Simulation summary

Compound; Space group; Functional; Median energy of the optical transitions [eV]
tetragonal Zn2SnS4; P-42m, No. 111; HSE06; 7.236
monoclinic Na5AgAs2; C2/m, No. 12; HSE06; 3.769